{"formula": "rhombohedral Ga1 In3 P2 Sb2", "sg": "#160", "case": "under biaxial strain of +3.6% in the (0001) plane", "xc": "SevenNet-0 (machine-learned potential)", "remark": "without LO-TO splitting", "highest zone-center phonon [cm⁻¹]": 338}
{"formula": "orthorhombic Co1 Ge1 Pt1 Si1", "sg": "#26", "xc": "PBEsol", "remark": "without LO-TO splitting", "highest zone-center phonon [cm⁻¹]": 418}